Computed values

Formula; Symmetry; Theory; Result
Hg2Mg4SeTe5; P3m1; SOGGA; "Voigt–Reuss–Hill shear modulus 10.88 GPa; aggregate Young's modulus Y (VRH) 29.91 GPa; single-crystal elastic constant C11 55.19 GPa; single-crystal elastic constant C12 34.93 GPa; single-crystal elastic constant C13 28.85 GPa; single-crystal elastic constant C33 63.28 GPa"
KGeSb; P3m1; PBEsol; "Voigt–Reuss–Hill shear modulus 16.47 GPa; aggregate Young's modulus Y (VRH) 41.40 GPa; single-crystal elastic constant C11 63.58 GPa; single-crystal elastic constant C12 16.59 GPa; single-crystal elastic constant C13 16.44 GPa; single-crystal elastic constant C33 37.08 GPa"
In5As4Sb; R3m; LDA; "Voigt–Reuss–Hill shear modulus 25.47 GPa; aggregate Young's modulus Y (VRH) 66.36 GPa; single-crystal elastic constant C11 94.35 GPa; single-crystal elastic constant C12 40.01 GPa; single-crystal elastic constant C13 33.33 GPa; single-crystal elastic constant C33 102.3 GPa"
Fr2Ga2Sb2O; C2/m; PBEsol; "Voigt–Reuss–Hill shear modulus 15.69 GPa; aggregate Young's modulus Y (VRH) 39.01 GPa; VRH Poisson's ratio 0.243; longitudinal acoustic velocity (polycrystalline average) 2.660 km s⁻¹; vt (polycrystal) 1.550 km s⁻¹"
Al4NAs2P; R3m; PBEsol; "Voigt–Reuss–Hill shear modulus 31.67 GPa; aggregate Young's modulus Y (VRH) 84.76 GPa; single-crystal elastic constant C11 120.8 GPa; single-crystal elastic constant C12 77.50 GPa; single-crystal elastic constant C13 51.39 GPa; single-crystal elastic constant C33 187.3 GPa"
TiRhPtAl; I-4m2; PET-OMat-S (machine-learned potential); "Voigt–Reuss–Hill shear modulus 67.96 GPa; aggregate Young's modulus Y (VRH) 181.8 GPa; single-crystal elastic constant C11 232.8 GPa; single-crystal elastic constant C12 179.3 GPa; single-crystal elastic constant C13 142.8 GPa; single-crystal elastic constant C33 287.8 GPa"
Y4S5Te; C2/m; PET-OMAD-S (machine-learned potential); "Voigt–Reuss–Hill shear modulus 25.47 GPa; aggregate Young's modulus Y (VRH) 63.48 GPa; VRH Poisson's ratio 0.246; longitudinal acoustic velocity (polycrystalline average) 4.327 km s⁻¹; vt (polycrystal) 2.511 km s⁻¹; Debye temperature ΘD from the average sound velocity 278.4 K"
Mn3CrRu4; Im-3m; PET-OMat-S (machine-learned potential); "Voigt–Reuss–Hill shear modulus 95.18 GPa; aggregate Young's modulus Y (VRH) 249.7 GPa; single-crystal elastic constant C11 295.3 GPa; single-crystal elastic constant C12 183.3 GPa; single-crystal elastic constant C44 135.8 GPa; VRH Poisson's ratio 0.311"